Q: What does RPBE//r2SCAN+rVV10 give for the etch step (*Si)2SiCl2 → the surface without it + SiCl2(g) (SiCl2 leaving; once the site has reacted with 1 HCl) on Si$_{0.5}$Ge$_{0.5}$(100)-(2×1):Cl (one Cl per dimer atom) (at the Si that starts bonded to Cl at 2.06, Cl at 2.07, Si at 2.36 and Si at 2.38 Å, whose 2.36 Å bond breaks, whose 2.38 Å bond breaks, 1.22 nm² cell) (remark: not checked against measurements; includes the strain of a crowded layer; one random arrangement of the alloy; other bonds change too)?
A: The energy change to the adsorbed products prior to desorption is 1.52 eV.

Q: What does rev-vdW-DF2//r2SCAN+rVV10 give for the ligand transfer F* + SiH4 → H* + SiH3F, which hands H to a top Li atom (originally bonded to 5 F) on LiF(100) surface (1.18 nm² surface cell) (remark: not checked against measurements; the product has a lower form)?
A: The reaction energy at infinite separation of both reactants and products is 3.26 eV.

Task: estimate the optB88-vdW//rev-vdW-DF2 result for the reaction Rh(Me-amd)(CO)$_2$* → Rh(CH$_3$NC(CH$_3$)NCH$_2$)(CO)$_2$* + H* on Rh(111) precovered with 23.5 B per nm² (1.57 nm² cell, Me-amd: N,N'-dimethylacetamidinate) (remark: this method puts whole depositions too far uphill; the surface itself rearranges; an adsorbed state may be short-lived; the layer rearranges into a lower form than its reference; the layer has a lower arrangement that the search missed; the search may have missed a lower arrangement of the layer).
Answer: reaction energy relative to isolated adsorbed species, without coadsorbate interactions -1.20 eV

Q: What does r2SCAN+rVV10//rev-vdW-DF2 give for the elementary step SiH$_3$I* → SiH$_3$* + I* at the Co/Si-terminated (110) surface of CoSi$_2$ (remark: not checked against measurements)?
A: The reaction energy relative to isolated adsorbed species, without coadsorbate interactions is -0.52 eV.

Q: What does RPBE//rev-vdW-DF2 give for the reaction Ru(OH)* → RuO* + H* on Al/Ru-terminated RuAl(110) (remark: this method puts whole depositions too far uphill)?
A: The reaction energy relative to isolated adsorbed species, without coadsorbate interactions is -0.01 eV.

Q: What does r2SCAN+rVV10//rev-vdW-DF2 give for the dissociation of adsorbed CH$_3$CH into adsorbed CH$_3$C and H on Si/Ti-terminated C54 TiSi$_2$(131) (a < b < c setting) (remark: not checked against measurements)?
A: The reaction energy relative to isolated adsorbed species, without coadsorbate interactions is 0.36 eV.

Task: estimate the rev-vdW-DF2//r2SCAN+rVV10 result for the etch step F2(g) → F (on a further H) + F (on a further N), with the surface's N-H parted, which frees HF (the first reaction of F2 near the Si-N back bond of (*N)3SiF) on amorphous Si3N4 with 4.3 F and 4.3 NH per nm² (near the site: one N that starts bonded to Si at 1.74, Si at 1.77 and Si at 1.79 Å, 1.16 nm² cell) (remark: not checked against measurements; its edge-sharing tetrahedra may be unusually reactive; one patch of a glass that a learned potential made; one site of one small amorphous model; the surface is metastable, as it has a lower form).
Answer: reaction energy ΔE$_r$ (product relative to isolated reactants) -1.97 eV

Task: estimate the r2SCAN+rVV10//rev-vdW-DF2 result for the cleavage of CH$_2$CCHNH* into CH$_2$CCHN* and H* on the Al/Cu-terminated (101) surface of θ-phase CuAl$_2$ (remark: not checked against measurements; the surface itself rearranges).
Answer: reaction energy relative to isolated adsorbed species, without coadsorbate interactions 0.26 eV

Task: estimate the rev-vdW-DF2 on r2SCAN+rVV10 geometries result for the reaction Si-O + H2S → Si-SH + H-O of one molecule with one Si-O bond in amorphous SiOCN with 11% H (modelled as Si40O40N18C10H14) (at one 1.63 Å bond picked for a low transition state, with the attacked Si bonded to 4 O, and the leaving O to 2 Si at an angle of 156° to the bond) (remark: the same calculation in r2SCAN+rVV10 missed its lab check on reaction energies; the glass is a bond-switching model).
Answer: reaction energy relative to the gas-phase molecule and the pristine glass (negative = exothermic) 0.25 eV

Q: What does r2SCAN on r2SCAN+rVV10 geometries give for the reaction Si-Si + H2 → Si-H + H-Si of one molecule with one Si-Si bond in amorphous Si$_{40}$O$_{70}$ (SiOₓ, x = 1.75) (mean of representative bonds, n = 2) (remark: the same calculation in r2SCAN+rVV10 missed its lab check on reaction energies; the glass is a bond-switching model; many such bonds gave no path)?
A: The reaction energy relative to the gas-phase molecule and the pristine glass (negative = exothermic) is 0.37 eV.

Q: What does optB88-vdW//rev-vdW-DF2 give for the reaction Ir(C2H4)2(acac)* → Ir(C2H4)2* + acac* on Ir(100) (acac: acetylacetonate) (remark: this method puts whole depositions too far uphill; a bond is so stretched that an adsorbate may be little more than its pieces)?
A: The reaction energy relative to isolated adsorbed species, without coadsorbate interactions is -1.10 eV.

Q: What does optB88-vdW//rev-vdW-DF2 give for the surface reaction N$_2$H$_4$(ads) + I(ads) → NH$_2$NH(ads) + HI(ads) on Mo/N-terminated β-Mo$_2$N(001) (remark: not checked against measurements)?
A: The reaction energy relative to isolated adsorbed species, without coadsorbate interactions is 1.67 eV.

Q: What does RPBE//r2SCAN+rVV10 give for the etch step (*Ge)(*GeH)GeBr2 + HBr(g) → (*Ge)GeBr3 + *GeH2 (HBr breaking the Ge-Ge chain bond; once the site has reacted with 1 HBr) on Ge(110):H (1 H per top Ge) (1.36 nm² surface cell) (remark: not checked against measurements; other bonds change too)?
A: The reaction energy ΔE$_r$ (product relative to isolated reactants) is -0.45 eV.

Q: What does RPBE//rev-vdW-DF2 give for Ta(CH$_3$OH)(CH$_3$O)$_3$N* → Ta(CH$_3$O)$_3$N* + CH$_3$OH* on TaN(10$\bar{1}$1) (ε phase, N-term.) (remark: this method puts whole depositions too far uphill)?
A: The reaction energy relative to isolated adsorbed species, without coadsorbate interactions is -0.84 eV.

Q: What does r2SCAN+rVV10//rev-vdW-DF2 give for the CH$_2$CH* fragmentation step giving CH$_2$* + CH* on a HfN(100) slab with an Hf/N mixed termination (remark: not checked against measurements)?
A: The reaction energy relative to isolated adsorbed species, without coadsorbate interactions is 0.93 eV.

Q: What does rev-vdW-DF2 give for dissociation of adsorbed CH$_3$F into CH$_3$* and F* on Al-terminated NiAl(100) (remark: not checked against measurements)?
A: The reaction energy relative to isolated adsorbed species, without coadsorbate interactions is -3.10 eV.

Task: estimate the optB88-vdW//rev-vdW-DF2 result for the reaction HCOOH* → CHOH* + O* on Mo(321) precovered with 9.0 CO per nm² (1.11 nm² cell) (remark: not checked against measurements; the surface itself rearranges; the layer rearranges into a higher form than its reference, and a lower one may exist; the layer has a lower arrangement that the search missed; the search may have missed a lower arrangement of the layer).
Answer: reaction energy relative to isolated adsorbed species, without coadsorbate interactions -0.68 eV

Task: estimate the optB88-vdW//rev-vdW-DF2 result for the reaction N2H4* → 2 NH2* on Ru(0001) precovered with 2.9 tmm per nm² (1.02 nm² cell, tmm: trimethylenemethane) (remark: not checked against measurements).
Answer: reaction energy relative to isolated adsorbed species, without coadsorbate interactions -1.77 eV

Task: estimate the PBE0-D3(BJ) on r2SCAN+rVV10 geometries result for the reaction C-C + HBr → C-Br + H-C of one molecule with one C-C bond in amorphous carbon hydrogenated to 36 at.% H (model composition C$_{96}$H$_{54}$) (one 1.55 Å C–C bond chosen for a low-energy product, attacked C bonded to 1 H and 2 C, leaving C bonded to 1 H and 3 C at 103°, 114° and 117° to the bond) (remark: the same calculation in r2SCAN+rVV10 missed its lab check on reaction energies; the glass is a bond-switching model; the molecule splits at another bond first).
Answer: reaction energy relative to the gas-phase molecule and the pristine glass (negative = exothermic) -0.06 eV

Q: What does RPBE//rev-vdW-DF2 give for CHOH* scission to HCO* + H* on Si-terminated ZrSi$_2$ (021) (axis convention c < a < b) (remark: not checked against measurements)?
A: The reaction energy relative to isolated adsorbed species, without coadsorbate interactions is -0.68 eV.

Task: estimate the r2SCAN+rVV10 result for the etch step *HfBr + HBr(g) → *HfBr-Br + H (on 1 O), where Br is shared with Hf (HBr splitting its H-Br bond; once the site has reacted with 1 HBr) on bare m-HfO$_2$($\bar{1}$11) surface (1.31 nm² surface cell) (remark: not checked against measurements; other bonds change too; the product isn't quite the equation's).
Answer: ΔE from the separated reactants to the product -1.03 eV

Task: estimate the optB88-vdW//rev-vdW-DF2 result for the reaction TaF* → Ta* + F* on Si-terminated TaSi$_2$(10$\bar{1}$2) precovered with 3.9 Cl per nm² (surface cell area 1.53 nm²) (remark: this method puts whole depositions too far uphill; an adsorbed state may be short-lived).
Answer: reaction energy relative to isolated adsorbed species, without coadsorbate interactions 1.17 eV

Q: What does r2SCAN+rVV10//rev-vdW-DF2 give for the surface reaction SiH$_2$I$_2$* → SiH$_2$I* + I* on the (111) face of NiSi with mixed Ni–Si termination and 1.9 preadsorbed OCH(CH3)CH2N(CH3)2 per nm² (1.54 nm² cell, dmap: 1-dimethylamino-2-propoxide) (remark: not checked against measurements; the layer has a lower arrangement that the search missed)?
A: The reaction energy relative to isolated adsorbed species, without coadsorbate interactions is -1.44 eV.

Task: estimate the rev-vdW-DF2 result for the reaction Al(N(CH3)2)(CH3)* → Al(N(CH3)2)* + CH3* on Al-terminated D023-ZrAl3(110) (remark: this method puts whole depositions too far uphill).
Answer: reaction energy relative to isolated adsorbed species, without coadsorbate interactions 0.66 eV

Task: estimate the r2SCAN on r2SCAN+rVV10 geometries result for the reaction As-As + HF → As-F + H-As of one molecule with one As-As bond in As$_2$Se$_3$ (amorphous) (at one 2.57 Å bond picked for a low product, with the attacked As bonded to 2 Se and 1 As, and the leaving As to 2 Se and 1 As at angles of 97° and 98° to the bond) (remark: the same calculation in r2SCAN+rVV10 missed its lab check on reaction energies; a learned potential made the glass).
Answer: reaction energy relative to the gas-phase molecule and the pristine glass (negative = exothermic) 0.08 eV

Q: What does r2SCAN+rVV10 give for the etch step (*C)2CH2 + H(g) → (*C)CH3 + *C• (H• breaking the C-C back bond; once the site has reacted with 1 H2) on hydrogen-terminated diamond(111), one H atom per top C (0.88 nm² surface cell) (remark: not checked against measurements; its electronic state is in doubt)?
A: The ΔE from the separated reactants to the product is -1.49 eV.

Q: What does RPBE//rev-vdW-DF2 give for the elementary step *CO$_2$ → *CO + *O over Sc/Si-terminated ScSi(010) (lattice parameters ordered c < a < b) (remark: not checked against measurements)?
A: The reaction energy relative to isolated adsorbed species, without coadsorbate interactions is -0.38 eV.

Q: What does RPBE//rev-vdW-DF2 give for the elementary step SiH$_3$CH$_3$* → SiH$_2$CH$_3$* + H* on the Si-terminated (110) surface of Mo$_3$Si at a preadsorbed Si coverage of 8.9 nm⁻² (surface cell area 1.35 nm²) (remark: not checked against measurements)?
A: The reaction energy relative to isolated adsorbed species, without coadsorbate interactions is -0.91 eV.

Q: What does r2SCAN+rVV10 give for the reaction Si-N + HCl → Si-Cl + H-N of one molecule with one Si-N bond in Si$_2$N$_2$O (amorphous) (one representative bond, d(Si–N) = 1.7 Å, forming ∠Si–N–Si = 111° and 116°, attacked Si bound to 4 N, leaving N to 3 Si) (remark: this method missed its lab check on reaction energies; a learned potential made the glass; the molecule splits at another bond first; the attacked bond doesn't fully break)?
A: The reaction energy relative to the gas-phase molecule and the pristine glass (negative = exothermic) is 0.81 eV.

Task: estimate the HSE06-D3(BJ)//r2SCAN+rVV10 result for the reaction O-H* + AlCl3 → O-AlCl2* + HCl (first ligand exchange) on wurtzite-phase ZnO(10$\bar{1}$0) carrying 3.0 terminal OH/nm², 3.0 bridging OH/nm² and 3.0 H$_2$O/nm² (1.34 nm² surface cell) (remark: not checked against measurements).
Answer: E(separated products, best site found) − E(separated reactants) -1.95 eV

Q: What does rev-vdW-DF2 give for Al(CH$_3$)Cl* → AlCl* + CH$_3$* on Al-terminated Ni$_2$Al$_3$(10$\bar{1}$1) (remark: this method puts whole depositions too far uphill)?
A: The reaction energy relative to isolated adsorbed species, without coadsorbate interactions is -0.35 eV.

Q: What does rev-vdW-DF2 on r2SCAN+rVV10 geometries give for the reaction Si-CH3 + H2S → Si-SH + CH4 of one molecule with one Si-CH3 bond in hydrogenated amorphous silicon-carbon alloy (a-SiC:H) with 42 at.% H (model composition Si$_{40}$C$_{44}$H$_{60}$) (one site picked for a low TS, d(Si–C) = 1.85 Å, CN(attacked Si) = 4 C, CN(leaving C) = 3 H + 1 Si, angles to the bond at C = 105°, 111°, 116°) (remark: the same calculation in r2SCAN+rVV10 missed its lab check on reaction energies; the glass is a bond-switching model)?
A: The overall reaction energy from the separated molecule and glass to the reacted glass and gaseous by-product (negative if exothermic) is -0.71 eV.